Simulation summary

Formula; Case; Method; Mean distance from Be to 3 O neighbours (for the defect's Be) [Å]
baddeleyite (ZrO2); beryllium at the zirconium position, charge state -2, C1 symmetry; RPBE at r2SCAN's lattice; 1.559